1. L12 TaRh3 (Pm-3m), Cr substituting for Ta, 1 in 8: DFT-PBEsol electronic DOS in a window of about ±0.4 eV centered on the Fermi energy 0.677 states/eV per atom, degree of spin polarisation around EF 5.96 %
2. ScZrSi (P-62m, no. 189), neutral point defect Sc_Si (next to 6 Sc and 3 Zr), 27 atoms/cell: DFT-r2SCAN electronic DOS in a window of about ±0.4 eV centered on the Fermi energy 0.908 states/eV per atom
3. ScCu9Al2 (C2/m, no. 12), neutral point defect Va_Cu (7-fold site), 36 atoms/cell: DFT-r2SCAN (remark: doubtful: a label or description may not fit the structure that was computed) electronic DOS in a window of about ±0.4 eV centered on the Fermi energy 0.422 states/eV per atom
4. Hf3Ta2Ge3 (P63/mcm, no. 193): r2SCAN+SOC electronic DOS in a window of about ±0.4 eV centered on the Fermi energy 0.485 states/eV per atom
5. Y3RhAl3Sn2 (P31m, no. 157): DFT-HSE06 electronic DOS in a window of about ±0.4 eV centered on the Fermi energy 0.261 states/eV per atom
6. Ir2RhAl4 (P2/m): DFT-PBEsol electronic DOS in a window of about ±0.4 eV centered on the Fermi energy 0.394 states/eV per atom, formation energy referenced to the R-3m phases of Ir3Al4 and Rh3Al4 6.915 meV/atom
7. MgLaPtGe2 (I-4m2), neutral La vacancy, 25-atom cell: r2SCAN+SOC electronic DOS in a window of about ±0.4 eV centered on the Fermi energy 0.311 states/eV per atom
8. MgLa2Y (C2/m, no. 12), point defect Cd_Mg, site fraction 1/8: DFT-HSE06 electronic DOS in a window of about ±0.4 eV centered on the Fermi energy 1.012 states/eV per atom
9. Pd9Te16N2 (R3m, no. 160), widely separated impurity pair: TPSS electronic DOS in a window of about ±0.4 eV centered on the Fermi energy 0.543 states/eV per atom
10. Sr3Mg9Zn2 (Immm, no. 71), neutral point defect Va_Sr (17-fold site), 42 atoms/cell: DFT-r2SCAN electronic DOS in a window of about ±0.4 eV centered on the Fermi energy 0.509 states/eV per atom
11. Zr6CoSe2 (P31m, no. 157), neutral point defect H_i, 27 atoms/cell: DFT-r2SCAN electronic DOS in a window of about ±0.4 eV centered on the Fermi energy 0.629 states/eV per atom
12. Hf2NiCu3Al2 (P3m1), Zr substituting for Hf (14-fold site), 1 in 8: r2SCAN+SOC electronic DOS in a window of about ±0.4 eV centered on the Fermi energy 0.401 states/eV per atom
13. delafossite PtCoO2, point defect Ni_Co, site fraction 1/7: r2SCAN+rVV10 electronic DOS in a window of about ±0.4 eV centered on the Fermi energy 0.240 states/eV per atom, degree of spin polarisation around EF 33.73 %, net spin magnetisation per cell 1.775 μB, maximum site-projected spin moment 1.450 μB
14. MoNi9Al2 (P4/mmm), Fe substituting for Ni (site 3 of 4), 1 in 36: DFT-PBEsol electronic DOS in a window of about ±0.4 eV centered on the Fermi energy 0.705 states/eV per atom, degree of spin polarisation around EF -10.96 %, net spin magnetisation per cell 2.595 μB, maximum site-projected spin moment 2.287 μB
15. SnGe (Cm, no. 8), point defect P_Ge (site 4 of 4), site fraction 1/16: r2SCAN+SOC electronic DOS in a window of about ±0.4 eV centered on the Fermi energy 0.195 states/eV per atom
16. Ba2SrIn (P4mm, no. 99), neutral point defect C_i, 32 atoms/cell: DFT-HSE06 electronic DOS in a window of about ±0.4 eV centered on the Fermi energy 0.896 states/eV per atom